Simulation summary

We ran DFT-r2SCAN on orthorhombic GaAu2 (Cmc21) (remark: metallic, and in good metals electrons carry most of the heat) and found that its ratio of bulk to shear moduli (K/G) is 4.28, its longitudinal acoustic velocity is 3.27 km s⁻¹, its sound velocity v_T (shear mode) is 1.38 km s⁻¹, its average acoustic velocity is 1.56 km s⁻¹, its Debye temperature (Θ_D) is 180 K and its κ_min is 0.50 W/m-K.

We ran DFT-r2SCAN on monoclinic Sn3RhY3 (C2/m) (remark: metallic, and in good metals electrons carry most of the heat) and found that its ratio of bulk to shear moduli (K/G) is 2.10, its longitudinal acoustic velocity is 4.42 km s⁻¹, its sound velocity v_T (shear mode) is 2.39 km s⁻¹, its average acoustic velocity is 2.66 km s⁻¹, its Debye temperature (Θ_D) is 271 K and its κ_min is 0.60 W/m-K.

We ran DFT-r2SCAN on fluorite-type DyH2 (remark: metallic, and in good metals electrons carry most of the heat) and found that its ratio of bulk to shear moduli (K/G) is 1.51, its longitudinal acoustic velocity is 4.62 km s⁻¹, its sound velocity v_T (shear mode) is 2.74 km s⁻¹, its average acoustic velocity is 3.04 km s⁻¹, its Debye temperature (Θ_D) is 399 K and its κ_min is 1.1 W/m-K.

When C24H22Br6N4O2Pt (P-1) is calculated with r2SCAN+rVV10, the ratio of bulk to shear moduli (K/G) is 2.62, the longitudinal acoustic velocity is 2.97 km s⁻¹, the sound velocity v_T (shear mode) is 1.50 km s⁻¹, the average acoustic velocity is 1.68 km s⁻¹, the Debye temperature (Θ_D) is 222 K and the κ_min is 0.65 W/m-K.

When rhombohedral Ga2Zr5C3 (R-3m) is calculated with DFT-r2SCAN (remark: metallic, and in good metals electrons carry most of the heat), the ratio of bulk to shear moduli (K/G) is 1.41, the longitudinal acoustic velocity is 6.65 km s⁻¹, the sound velocity v_T (shear mode) is 4.02 km s⁻¹, the average acoustic velocity is 4.44 km s⁻¹, the Debye temperature (Θ_D) is 522 K and the κ_min is 1.3 W/m-K.

When trigonal RuTi2Sr3O9 (P-3m1) is calculated with DFT-r2SCAN, the ratio of bulk to shear moduli (K/G) is 1.78, the longitudinal acoustic velocity is 7.75 km s⁻¹, the sound velocity v_T (shear mode) is 4.39 km s⁻¹, the average acoustic velocity is 4.89 km s⁻¹, the Debye temperature (Θ_D) is 636 K and the κ_min is 1.8 W/m-K.

We ran DFT-r2SCAN on orthorhombic GaCo2 (Pnma) (remark: metallic, and in good metals electrons carry most of the heat) and found that its ratio of bulk to shear moduli (K/G) is 2.40, its longitudinal acoustic velocity is 5.40 km s⁻¹, its sound velocity v_T (shear mode) is 2.79 km s⁻¹, its average acoustic velocity is 3.13 km s⁻¹, its Debye temperature (Θ_D) is 408 K and its κ_min is 1.2 W/m-K.

When Y12Rh6Sn (Im-3) is calculated with DFT-r2SCAN (remark: metallic, and in good metals electrons carry most of the heat), the ratio of bulk to shear moduli (K/G) is 1.91, the longitudinal acoustic velocity is 4.26 km s⁻¹, the sound velocity v_T (shear mode) is 2.36 km s⁻¹, the average acoustic velocity is 2.63 km s⁻¹, the Debye temperature (Θ_D) is 266 K and the κ_min is 0.58 W/m-K.

When MgIn2Te4 (I-4) is calculated with r2SCAN+rVV10, the ratio of bulk to shear moduli (K/G) is 1.92, the longitudinal acoustic velocity is 3.01 km s⁻¹, the sound velocity v_T (shear mode) is 1.67 km s⁻¹, the average acoustic velocity is 1.86 km s⁻¹, the Debye temperature (Θ_D) is 169 K and the κ_min is 0.33 W/m-K.

When La4Zn3In (R-3m) is calculated with DFT-r2SCAN (remark: metallic, and in good metals electrons carry most of the heat), the ratio of bulk to shear moduli (K/G) is 2.18, the longitudinal acoustic velocity is 3.44 km s⁻¹, the sound velocity v_T (shear mode) is 1.84 km s⁻¹, the average acoustic velocity is 2.05 km s⁻¹, the Debye temperature (Θ_D) is 202 K and the κ_min is 0.43 W/m-K.

We ran DFT-r2SCAN on tetragonal AgCuSc (P4/nmm) (remark: metallic, and in good metals electrons carry most of the heat) and found that its ratio of bulk to shear moduli (K/G) is 2.64, its longitudinal acoustic velocity is 4.68 km s⁻¹, its sound velocity v_T (shear mode) is 2.35 km s⁻¹, its average acoustic velocity is 2.63 km s⁻¹, its Debye temperature (Θ_D) is 306 K and its κ_min is 0.80 W/m-K.

When monoclinic CdCu2GeSe3S (Cm) is calculated with DFT-r2SCAN, the ratio of bulk to shear moduli (K/G) is 2.57, the longitudinal acoustic velocity is 4.33 km s⁻¹, the sound velocity v_T (shear mode) is 2.19 km s⁻¹, the average acoustic velocity is 2.45 km s⁻¹, the Debye temperature (Θ_D) is 260 K and the κ_min is 0.61 W/m-K.

We ran DFT-r2SCAN on tetragonal Cu3MgSr2Sb4 (P-4m2) (remark: metallic, and in good metals electrons carry most of the heat) and found that its ratio of bulk to shear moduli (K/G) is 2.04, its longitudinal acoustic velocity is 4.04 km s⁻¹, its sound velocity v_T (shear mode) is 2.20 km s⁻¹, its average acoustic velocity is 2.45 km s⁻¹, its Debye temperature (Θ_D) is 254 K and its κ_min is 0.57 W/m-K.

We ran DFT-r2SCAN on tetragonal ReLa2O5 (I4/m) and found that its ratio of bulk to shear moduli (K/G) is 2.37, its longitudinal acoustic velocity is 5.49 km s⁻¹, its sound velocity v_T (shear mode) is 2.85 km s⁻¹, its average acoustic velocity is 3.19 km s⁻¹, its Debye temperature (Θ_D) is 384 K and its κ_min is 1.0 W/m-K.

We ran DFT-r2SCAN on MgHfPd2Ga2 (P-3m1) (remark: metallic, and in good metals electrons carry most of the heat) and found that its ratio of bulk to shear moduli (K/G) is 2.41, its longitudinal acoustic velocity is 4.17 km s⁻¹, its sound velocity v_T (shear mode) is 2.15 km s⁻¹, its average acoustic velocity is 2.41 km s⁻¹, its Debye temperature (Θ_D) is 281 K and its κ_min is 0.72 W/m-K.

When YSc6Zr (P-6m2) is calculated with DFT-r2SCAN (remark: metallic, and in good metals electrons carry most of the heat), the ratio of bulk to shear moduli (K/G) is 1.76, the longitudinal acoustic velocity is 5.27 km s⁻¹, the sound velocity v_T (shear mode) is 3.00 km s⁻¹, the average acoustic velocity is 3.34 km s⁻¹, the Debye temperature (Θ_D) is 337 K and the κ_min is 0.72 W/m-K.

We ran DFT-r2SCAN on orthorhombic GaIn4Ba (Cmcm) (remark: metallic, and in good metals electrons carry most of the heat) and found that its ratio of bulk to shear moduli (K/G) is 4.42, its longitudinal acoustic velocity is 2.75 km s⁻¹, its sound velocity v_T (shear mode) is 1.15 km s⁻¹, its average acoustic velocity is 1.30 km s⁻¹, its Debye temperature (Θ_D) is 127 K and its κ_min is 0.30 W/m-K.

We ran r2SCAN+rVV10 on trigonal Cr2HgO7 (P32) and found that its ratio of bulk to shear moduli (K/G) is 2.57, its longitudinal acoustic velocity is 3.41 km s⁻¹, its sound velocity v_T (shear mode) is 1.72 km s⁻¹, its average acoustic velocity is 1.93 km s⁻¹, its Debye temperature (Θ_D) is 241 K and its κ_min is 0.67 W/m-K.

When Zn2In2S5 (R3m) is calculated with r2SCAN+rVV10, the ratio of bulk to shear moduli (K/G) is 2.60, the longitudinal acoustic velocity is 4.64 km s⁻¹, the sound velocity v_T (shear mode) is 2.34 km s⁻¹, the average acoustic velocity is 2.62 km s⁻¹, the Debye temperature (Θ_D) is 280 K and the κ_min is 0.66 W/m-K.

When tetragonal In3Rh4Nb (I4/mmm) is calculated with DFT-r2SCAN (remark: metallic, and in good metals electrons carry most of the heat), the ratio of bulk to shear moduli (K/G) is 2.50, the longitudinal acoustic velocity is 5.10 km s⁻¹, the sound velocity v_T (shear mode) is 2.60 km s⁻¹, the average acoustic velocity is 2.92 km s⁻¹, the Debye temperature (Θ_D) is 342 K and the κ_min is 0.89 W/m-K.

We ran r2SCAN+rVV10 on triclinic C12H28O4P2PtS4 (P-1) and found that its ratio of bulk to shear moduli (K/G) is 2.25, its longitudinal acoustic velocity is 2.78 km s⁻¹, its sound velocity v_T (shear mode) is 1.47 km s⁻¹, its average acoustic velocity is 1.64 km s⁻¹, its Debye temperature (Θ_D) is 225 K and its κ_min is 0.67 W/m-K.

When tetragonal ScBaS2F (P4/mmm) is calculated with DFT-r2SCAN, the ratio of bulk to shear moduli (K/G) is 1.57, the longitudinal acoustic velocity is 5.87 km s⁻¹, the sound velocity v_T (shear mode) is 3.44 km s⁻¹, the average acoustic velocity is 3.82 km s⁻¹, the Debye temperature (Θ_D) is 408 K and the κ_min is 0.91 W/m-K.

When V4Cr3Pt (P4/mmm) is calculated with DFT-r2SCAN (remark: metallic, and in good metals electrons carry most of the heat), the ratio of bulk to shear moduli (K/G) is 1.56, the longitudinal acoustic velocity is 5.60 km s⁻¹, the sound velocity v_T (shear mode) is 3.29 km s⁻¹, the average acoustic velocity is 3.65 km s⁻¹, the Debye temperature (Θ_D) is 460 K and the κ_min is 1.2 W/m-K.

We ran DFT-r2SCAN on tetragonal AgPdTi (P4/nmm) (remark: metallic, and in good metals electrons carry most of the heat) and found that its ratio of bulk to shear moduli (K/G) is 3.39, its longitudinal acoustic velocity is 4.49 km s⁻¹, its sound velocity v_T (shear mode) is 2.07 km s⁻¹, its average acoustic velocity is 2.33 km s⁻¹, its Debye temperature (Θ_D) is 274 K and its κ_min is 0.75 W/m-K.

When La3CuAl2O9 (P-3m1) is calculated with DFT-r2SCAN, the ratio of bulk to shear moduli (K/G) is 1.58, the longitudinal acoustic velocity is 7.43 km s⁻¹, the sound velocity v_T (shear mode) is 4.35 km s⁻¹, the average acoustic velocity is 4.83 km s⁻¹, the Debye temperature (Θ_D) is 645 K and the κ_min is 1.8 W/m-K.

We ran DFT-r2SCAN on triclinic AlAu4Cu5 (P-1) (remark: metallic, and in good metals electrons carry most of the heat) and found that its ratio of bulk to shear moduli (K/G) is 4.34, its longitudinal acoustic velocity is 3.91 km s⁻¹, its sound velocity v_T (shear mode) is 1.64 km s⁻¹, its average acoustic velocity is 1.86 km s⁻¹, its Debye temperature (Θ_D) is 228 K and its κ_min is 0.68 W/m-K.

We ran DFT-r2SCAN on triclinic Mo4U2K6O21 (P-1) and found that its ratio of bulk to shear moduli (K/G) is 2.73, its longitudinal acoustic velocity is 3.37 km s⁻¹, its sound velocity v_T (shear mode) is 1.67 km s⁻¹, its average acoustic velocity is 1.88 km s⁻¹, its Debye temperature (Θ_D) is 212 K and its κ_min is 0.54 W/m-K.

We ran DFT-r2SCAN on tetragonal Rh5Hf4Ca (P4/mmm) (remark: metallic, and in good metals electrons carry most of the heat) and found that its ratio of bulk to shear moduli (K/G) is 2.74, its longitudinal acoustic velocity is 4.02 km s⁻¹, its sound velocity v_T (shear mode) is 1.99 km s⁻¹, its average acoustic velocity is 2.24 km s⁻¹, its Debye temperature (Θ_D) is 254 K and its κ_min is 0.65 W/m-K.

When monoclinic V2CuSe4 (Pm) is calculated with DFT-r2SCAN (remark: metallic, and in good metals electrons carry most of the heat), the ratio of bulk to shear moduli (K/G) is 2.16, the longitudinal acoustic velocity is 4.20 km s⁻¹, the sound velocity v_T (shear mode) is 2.25 km s⁻¹, the average acoustic velocity is 2.51 km s⁻¹, the Debye temperature (Θ_D) is 275 K and the κ_min is 0.65 W/m-K.

We ran DFT-r2SCAN on tetragonal Nb4SiBi2 (I4/mcm) (remark: metallic, and in good metals electrons carry most of the heat) and found that its ratio of bulk to shear moduli (K/G) is 1.65, its longitudinal acoustic velocity is 4.72 km s⁻¹, its sound velocity v_T (shear mode) is 2.73 km s⁻¹, its average acoustic velocity is 3.03 km s⁻¹, its Debye temperature (Θ_D) is 332 K and its κ_min is 0.77 W/m-K.

When triclinic CaSrAs2O7 (P-1) is calculated with DFT-r2SCAN, the ratio of bulk to shear moduli (K/G) is 1.87, the longitudinal acoustic velocity is 5.19 km s⁻¹, the sound velocity v_T (shear mode) is 2.90 km s⁻¹, the average acoustic velocity is 3.23 km s⁻¹, the Debye temperature (Θ_D) is 398 K and the κ_min is 1.1 W/m-K.

We ran DFT-r2SCAN on tetragonal Al2ZnS4 (P-42m) and found that its ratio of bulk to shear moduli (K/G) is 1.73, its longitudinal acoustic velocity is 6.07 km s⁻¹, its sound velocity v_T (shear mode) is 3.47 km s⁻¹, its average acoustic velocity is 3.85 km s⁻¹, its Debye temperature (Θ_D) is 419 K and its κ_min is 0.96 W/m-K.